Calculations on the gas-phase reaction Ru(dmamp)2 → Ru(dmamp) + dmamp (dmamp: 1-dimethylamino-2-methyl-2-propoxo) with r²SCAN-D4//PBE0-D3(BJ) (remark: not checked against measurements; a ground state's spin is unsure) yield a bond dissociation enthalpy at 298 K of 476.7 kJ/mol. With RPBE//rev-vdW-DF2, we obtain for the reaction TaF2* → TaF* + F* on Al-terminated Al3Ta(110) (remark: this method puts whole depositions too far uphill) a reaction energy (each species adsorbed separately) of 0.18 eV. With r²SCAN with HSE06 band edges, we obtain for interstitial Ag in ZnInGaO4 in R3m (remark: a lower state may be missing) a highest stable charge of 3 e and a lowest stable charge of 0.00 e. With rev-vdW-DF2//r²SCAN+rVV10, we obtain for the reaction PhPO3H2 → C6H6O3P* + H* (by O-H scission; PhPO3H2 = phenylphosphonic acid) on bare (0001) face of ruthenium (slab cell with a surface area of 1.01 nm²) (remark: r2SCAN+rVV10 missed its lab check on barriers) an activation barrier (from the adsorbed state) of 0.23 eV and a transition-state energy (relative to the separated reactants) of -3.07 eV. With scalar-relativistic CCSD(T), we obtain for an isolated neutral Nb–Ba atom pair (state: lowest found, energy reference: free atoms) (remark: not checked against measurements; less sure, as one determinant describes the pair poorly) an interaction energy (0.8 Å apart) of 649.8 eV, an interaction energy (2.4 Å apart) of -0.414 eV and an interaction energy (2.6 Å apart) of -0.923 eV. With LDA, we obtain for Ruddlesden-Popper Sr2TiO4 ((001) film clamped to the lattice of SrMoO3, space group Fmm2) (remark: not checked against measurements; its symmetry isn't settled) a strain energy relative to the stress-free cell of 78.4 meV per formula unit, a mean in-plane stress (positive if tensile) of 5.9 GPa and an imposed biaxial strain (positive if tensile) of 2.21 %. Calculations on Nb on W's site in free-standing monolayer WSe2 (2H) under 2% biaxial compression with r²SCAN+rVV10 (remark: depends on the cell's size; a carrier spreads over the cell; a lower bound, as the guest's own compounds aren't counted; not checked against measurements) yield a formation energy when neutral (W-rich, with Nb from bcc Nb) of -0.82 eV and a formation energy when neutral (Se-rich, with Nb from bcc Nb) of -2.40 eV. With scalar-relativistic r²SCAN, we obtain for an isolated neutral Tl–Pb atom pair (lowest state found, V(r)/(Z_1Z_2e²/4πε_0r)) (remark: not checked against measurements; lacks spin-orbit coupling, which matters here) a screening function (1.2 Å apart) of 0.00225, a screening function (1.3 Å apart) of 0.00160, a screening function (1.4 Å apart) of 0.00112, a screening function (1.5 Å apart) of 0.000780, a screening function (1.6 Å apart) of 0.000541 and a screening function (1.8 Å apart) of 0.000250.